Simulation summary

Compound  Symmetry  Case  Method  Linear thermal expansion at 300 K in dynamics under a universal potential [10⁻⁶/K]
Nb₄Pd₅  I4/mmm  temperature: 1600  PET-MAD, by classical dynamics at 300 K  11.5
La₂Al₂Si₃  C2/m  temperature: 1200  PET-MAD, by classical dynamics at 300 K  12.1